surface obtained by adding 7.6 S atoms per nm² to bare Mo(100), recoil ejection of MoS from the surface, 10.25 eV outward recoil normal to the surface applied to all of MoS including shared ligands, one trajectory, 9 Mo-Mo, 3 Mo-S, 4 S-Mo bonds to the surface, Mo 1.25 Å below the highest atom, A = 0.79 nm², T = 0 K by r2SCAN molecular dynamics → gain in potential energy (at 14.51 fs) 1.37 eV, gain in potential energy (at 29.52 fs) 3.34 eV, gain in potential energy (at 45.95 fs) 4.53 eV, gain in potential energy (at 64.47 fs) 5.80 eV, gain in potential energy (at 86.5 fs) 6.57 eV, gain in potential energy (at 111.7 fs) 7.19 eV
thermal ALD of Ni2Si on Ni-terminated δ-Ni2Si(100) (axes b < a < c) from Ni(CO)4, then SiH2Cl2, doses: 10 Pa for 2 s then 100 Pa for 10 s, with 5 s purges by a mean-field microkinetic model on optB88-vdW//rev-vdW-DF2 (worse than guessing on published processes) (remark: this model missed its lab check; growth from the precursor alone may be false; the model has no sink for the precursor's carbon, so any that stays limits growth; some by-products' volatility is assumed; unlimited, CVD-like growth from an endless supply of gas, off the film's composition, with solid SiO2 favoured) → net Ni growth per cycle (100 °C) 5700 atoms/nm², net Si growth per cycle (100 °C) 5700 atoms/nm²
aqueous cleavage of the Si-Ge bond of Si(OH)2-Ge on an edge of a ten-atom cage cut from silicon and capped with H, as on a (100) face, with Si elsewhere (a cluster model of SiGe) by OH⁻, 3 extra explicit H2O, [etchant] = 1 M, associative pathway by PBE0-D3(BJ)/SMD//B3LYP-D4 (remark: this method missed its lab check; the change with temperature is unreliable; ωB97M-V's barriers for Ge and SiGe are far above those from measured etch rates) → log10 of the Eyring rate per bond in s⁻¹ (80 °C, 1 mol/L of etchant) 2.7
reactant complex of the gas-phase protolysis MoO2(acac)2 + CH3CH(CH3)OH → MoO2(CH3CH(CH3)O)(acac) + Hacac, singlet; Hacac: acetylacetone (enol), acac: acetylacetonate by PBE0-D3(BJ)//ωB97X-D3(BJ) (remark: not checked against measurements) → enthalpy at 298 K relative to the separated reactants -39.9 kJ/mol
Si, substitutional Se impurity next to a substitutional Au impurity, total magnetic moment 1 μB for q = 0 and 0 μB for q = -1 by hybrid DFT (HSE06) (remark: such values missed their lab check) → relaxation energy (charge 0, from the geometry of charge -1) 0.15 eV, Huang Rhys factor (charge 0, from the geometry of charge -1) 9.5, effective phonon energy (charge 0, along the 0/-1 configuration coordinate) 16 meV, relaxation energy (charge -1, from the geometry of charge 0) 0.13 eV, Huang Rhys factor (charge -1, from the geometry of charge 0) 8.8, effective phonon energy (charge -1, along the 0/-1 configuration coordinate) 15 meV
monoclinic HfO2 in P21/c, La on Hf's site next to Si on Hf's site, charge 0, spin 1/2, about C1 symmetry, nucleus: Hf with 7 O at 2.01 to 2.33 Å, 2.11 Å from the atom with the most spin by hybrid DFT (HSE06) (remark: a lower, rearranged state exists; the isotropic part lacks core polarization) → principal ¹⁷⁷Hf hyperfine value (smallest in size) -10.5 MHz, principal ¹⁷⁷Hf hyperfine value (middle in size) -11.8 MHz, principal ¹⁷⁷Hf hyperfine value (largest in size) -12.6 MHz
hexagonal ZnO (P63mc) with Mn substituting for 2.78% of the Zn atoms (1.2×10²¹ cm⁻³), neutral dopants in a periodic supercell, lattice constants fixed at the undoped r2SCAN values, 3m site symmetry by DFT (r2SCAN) (remark: not checked against measurements) → mean nearest-neighbor distance of Mn 2.034 Å, shortest nearest-neighbor distance of Mn 2.031 Å, longest nearest-neighbor distance of Mn 2.041 Å, displacement of Mn from the lattice site 0.00 Å, magnetic moment per dopant 5 μB, mean nearest-neighbor distance of the replaced atom in the undoped host 1.973 Å
Ir in Fm-3m, #225, Cu_Ir + N_i defect complex, supercell, N_sites = 108 by DFT (r2SCAN) → Cu-N distance (in the most stable configuration found) 1.83 Å
amorphous Al2O3 with 7.2 F/nm², ligand transfer F* + SiCl2(CH3)2 → Cl* + SiFCl(CH3)2, which hands Cl to a top Al atom (originally bonded to 2 O and 2 F), 1.11 nm² surface cell by ωB97M-V//r2SCAN+rVV10 (remark: not checked against measurements; one patch of a glass that a learned potential made; the surface is metastable, as it has a lower form) → energy of the most strongly bound state found (relative to the separated reactants) -1.29 eV, reaction energy (from the most strongly bound state found to the separated products) 1.04 eV
AlRu in Pm-3m, #221, randomly distributed Al vacancies, 6% of Al sites or 2.8 defects per 100 total sites, initial magnetic moments parallel by r2SCAN on PBEsol geometries (remark: this functional tends to overestimate metals' moments; relaxed without spin) → mean size of an atom's magnetic moment 0.07 μB, largest size of an atom's magnetic moment 0.95 μB
the gas-phase ion-pair formation e⁻ + SiCl3(NHtBu) → SiCl3⁻ + NHtBu⁺ (rearranged) + e⁻ by CCSD(T)//ωB97X-D3(BJ) (remark: not checked against measurements) → thermochemical threshold energy at 0 K 6.67 eV
alpha-cristobalite SiO2 (101) surface carrying 4.9 × 10¹⁴ single silanols/cm², gain peak (mostly the O-H stretch of weakly hydrogen-bonded OH bonded to Si; the 3rd highest in wavenumber of 3 such) in the infrared difference spectrum (after less before, reacting groups only, field normal to the surface, 20 cm-1 line width) of the step Hf-O-H* + ZrCl4 → Hf-O-ZrCl3* + HCl (earlier: HfCl4 binds at O-H and loses Cl as HCl, then H2O replaces the grafted group's Cl with OH, releasing HCl (three times)), cell area 1.6 nm² by r2SCAN+rVV10 (remark: such values missed their lab check in r2SCAN+rVV10; the product may have lower forms) → harmonic wavenumber 3634 cm-1
the reaction Ni(PF3)4* → Ni(PF3)3* + PF3* on Ni/Si-terminated NiSi(111) precovered with 2.6 H per nm², 1.54 nm² cell by rev-vdW-DF2 → Ni-P distance in the transition state (breaking bond) 3.26 Å, magnitude of the transition state's imaginary frequency (rigid slab) 44 cm-1, net Bader charge on the adsorbate in the transition state -0.15 e, zero-point correction to the forward barrier -0.06 eV
GaN, Au interstitial defect, charge 0, spin 1/2, about C1 symmetry, nucleus: N with 4 Ga at 1.93 to 1.98 Å, 3.08 Å from the atom with the most spin by PBEsol on HSE06 geometries (remark: the sign means little, as η is near 1) → quadrupole coupling eQVzz/h of ¹⁴N -0.39 MHz
TiSi2 in Cmcm, S migration by the interstitial mechanism, on the way S takes a site of Si and pushes that atom out, in the fastest direction, along [001], under 1 bar each of H2S and H2, as if the solution stayed dilute and no compound formed by r2SCAN + harmonic transition-state theory (remark: not checked against measurements; an unconverged hop may be higher) → log10 of the permeability in atoms/(m s) (100 °C) -60.3, log10 of the permeability in atoms/(m s) (400 °C) -24.6, log10 of the permeability in atoms/(m s) (800 °C) -8.0
amorphous Ta2O5 with 4.7 OH groups/nm², C atom (bonded to 3 H and C) of intact adsorbed EtOH, adsorption density 0.79 nm⁻² by r2SCAN ΔSCF on r2SCAN+rVV10 geometries (remark: not checked against measurements; one small patch, and a learned potential made the glass; the surface is metastable, as it has a lower form) → core-level C 1s binding-energy shift (relative to C bonded to 3 H and C in gaseous EtOH) -0.80 eV, initial-state part of the C 1s shift (relative to C bonded to 3 H and C in gaseous EtOH) 0.29 eV, final-state (screening) part of the C 1s shift (relative to C bonded to 3 H and C in gaseous EtOH) -1.09 eV
amorphous In-Ga-Zn-O (In:Ga:Zn = 10:1:1), O atom (bonded to 3 In and 1 Ga; to 4 In without the defect; 2.27 Å from the defect) at an O vacancy holding two H (charge 0; as two H on metals; the missing O was bonded to 2 Ga and 1 Zn; nearest metals Ga at 1.6 Å, Ga at 2.1 Å, Zn at 2.1 Å, Ga at 3.2 Å and In at 3.5 Å) by LAK on r2SCAN geometries (remark: such values missed their lab check; a learned potential made the glass; includes a lasting rearrangement of the glass) → quadrupole coupling C_Q of ¹⁷O -2.59 MHz
Si–N bond cleavage in SiF3-NHSi(CH3)3 (a cluster model of SiCN) by HF in aqueous solution, 3 extra explicit H2O, [etchant] = 1 M, associative pathway by ωB97M-V/C-PCM//B3LYP-D4 (remark: this method missed its lab check; in ωB97M-V/SMD it lies below a neighboring minimum, so is no barrier from that side) → Gibbs energy of the second transition state relative to the separated reactants (H transfer, 25 °C) 15.3 kJ/mol
zincblende Si0.5Ge0.5, O interstitial defect next to substitutional Sb on the Si site, an ordered alloy, charge -1, Cs symmetry, local vibrational mode: the 7th highest of 8, in a phonon gap by DFT (r2SCAN) → share of the mode's kinetic energy (on the defect's O) 0.28, share of the mode's kinetic energy (on a Si 1.75 Å from the defect's O, the higher in share of 2 such) 0.22, share of the mode's kinetic energy (on a Si 1.75 Å from the defect's O, the lower in share of 2 such) 0.22, share of the mode's kinetic energy (on a nearby Ge) 0.11, angle of the motion from a ⟨100⟩ direction (for the defect's O) 15 degrees
fluorinated wurtzite ZnO(10-10), with 11.9 F per nm², surface O atom (bonded to 3 Zn; 2.7 Å below the adsorbate-free surface's top heavy atom) beside intact adsorbed SiMe3Cl, coverage 0.75 per nm² by r2SCAN on r2SCAN+rVV10 geometries (remark: the surface is metastable, as it has a lower form; at best metastable, as a reacted form is lower; a bond of the surface opens) → Bader charge of O (ground state) -1.25 e, Bader charge of O (with the core hole, counting its charge) -0.77 e
Sc in place of one Ti atom 4.2 Å below the Al-terminated γ-TiAl(110) surface, indices of the four-atom cell by rev-vdW-DF2 (remark: this method missed its lab check on pure metals) → substitution energy (Sc taken from solid Sc, Ti returned to solid Ti) 0.22 eV
COOH on Rh(111) in the presence of preadsorbed acac (1.3 ligands/nm²), 1.57 nm² cell, acac: acetylacetonate by rev-vdW-DF2 (remark: this method missed its lab check on clean surfaces; the clean surface's cell may differ in width) → change in adsorption energy from the clean surface (positive if weaker) -0.23 eV
α-Ga2O3:Sb (R-3c) with Sb_Ga on 3.12% of Ga sites, 1.3×10²¹ cm⁻³, periodic dopants in charge state q = 0, undoped lattice parameters from r2SCAN, w/o SOC by TASK on r2SCAN geometries (remark: not checked against measurements) → computed mean energy of the Sb s level in the gap (above the valence band edge) 2.90 eV, computed bottom of the Sb s level in the gap (above the valence band edge) 2.72 eV, computed top of the Sb s level in the gap (above the valence band edge) 2.95 eV, filling of the Sb s level in the gap 100 %, share on Sb of the Sb s level in the gap 35 %
In-Ga-O in the amorphous phase (In:Ga at. ratio 1:5), O atom (bonded to 3 Ga; 3.96 Å from the defect) at an O vacancy (charge 0; the missing O was bonded to 1 In and 2 Ga; nearest metals Ga at 1.3 Å, Ga at 1.4 Å, In at 2.6 Å, Ga at 3.3 Å and In at 3.7 Å) by DFT (r2SCAN) (remark: such values missed their lab check; a learned potential made the glass) → quadrupole coupling C_Q of ¹⁷O 5.64 MHz, field-gradient asymmetry η 0.59
Ru in P63/mmc, #194, decohesion at a (0001) layer of molybdenum atoms substituting for ruthenium, 3.95 Mo atoms/nm² (1 per 4 primitive surface cells), charge-neutral supercell, cleaved between atomic layers 2.13 Å apart by DFT (r2SCAN) → rigid separation energy (at a rigid opening of 2.2 Å) 5.437 J/m², rigid separation energy (rigidly separated, far apart) 5.959 J/m²
fluorine incorporated in place of oxygen in an amorphous oxide of In, Ga and Zn in the atomic ratio 4:1:1, site average by r2SCAN + transition-state theory (remark: a learned potential made the glass; not checked against measurements; a lower hop is often missed; one hop doesn't show how mobile it is) → log10 of the lowest-barrier hop's rate per second (charge +1, F moves to another place, at 100 °C) -8.6, log10 of the lowest-barrier hop's rate per second (charge +1, F moves to another place, at 250 °C) -2.3, log10 of the lowest-barrier hop's rate per second (charge +1, F moves to another place, at 400 °C) 1.1
reaction Cu(hfac)2* → Cu(CF3C(O)CC(CF3)O)(hfac)* + H* on Al-terminated θ-CuAl2(001) precovered with 10.9 H per nm², 1.83 nm² cell, hfac: hexafluoroacetylacetonate by optB88-vdW//rev-vdW-DF2 (remark: the same calculation in rev-vdW-DF2 missed its lab check on clean surfaces' barriers; the surface itself rearranges; the layer rearranges into a higher form than its reference, and a lower one may exist; it may split as it lands; the barrier may be too high, as the path starts above the reactants' lowest state; a lower path, on which other bonds change too, may exist; further bonds break past the saddle) → activation barrier from the adsorbed reactant 3.67 eV
hafnon (HfO4Si), substitutional N on the O site next to substitutional B on the Si site, charge -1, spin 1/2, about Cs symmetry, nucleus: O with 1 Si at 1.62 Å and 2 Hf at 2.11 to 2.25 Å, 2.88 Å from the atom with the most spin, mean of 2 alike by DD-PBE0 on HSE06 geometries → isotropic ¹⁷O hyperfine coupling a -6.28 MHz, axial ¹⁷O hyperfine coupling b (A∥ = a + 2b) -2.69 MHz, net spin on the atom (in its Voronoi cell) 0.016 electrons
bare AlN(10-10), ordered monolayer of the sulfonic acid C8H18O3S (R-SO3H → RSO3* + H*, R = octyl, H* on a surface anion), 3.24 molecules per nm², 1 per cell by rev-vdW-DF2 (remark: this kind of calculation missed its lab check) → monolayer thickness (from the uncoated surface's top atom to the molecules', not counting H) 9.2 Å
TS for the homogeneous vapor-phase exchange of ligands that converts InF3 and GeH4 into InHF2 and GeH3F, reaction path with spin multiplicity 1 by ωB97X-D3(BJ) → In-F distance (breaking bond) 2.09 Å, In-F Mayer bond order (breaking bond) 0.42, Ge-H distance (breaking bond) 1.87 Å, Ge-H Mayer bond order (breaking bond) 0.40, In-H distance (forming bond) 1.81 Å, In-H Mayer bond order (forming bond) 0.54
Ni in Fm-3m, #225, freestanding (100) thin film (t = 0.69 nm), 4 atomic layers thick, [001] transport direction, T = 300 K by RPBE on rescaled PBEsol geometries (remark: not checked against measurements) → ballistic conductance per width (Fermi level shifted by -0.2 eV) 14.4 G₀/nm, ballistic conductance per width (Fermi level shifted by -0.1 eV) 15.9 G₀/nm, ballistic conductance per width (Fermi level shifted by +0.1 eV) 12.9 G₀/nm, ballistic conductance per width (Fermi level shifted by +0.2 eV) 11.7 G₀/nm
W(110)/Al0.67Sc0.33N(0001)/Mo(110) capacitor, listed top to bottom, with wurtzite Al0.67Sc0.33N, short-circuited, 8 cation planes thick, ordered alloy with zigzag chains of the rarer cation, bcc Mo and bcc W strained to fit the film, abrupt single-domain model, polarized toward the top interface by r2SCAN+rVV10 (remark: the same calculation in HSE06 missed its lab check) → electron barrier (interface that the polarization points away from) 1.10 eV, electron barrier (interface that the polarization points toward) 1.51 eV, hole barrier (interface that the polarization points away from) 2.26 eV, hole barrier (interface that the polarization points toward) 1.85 eV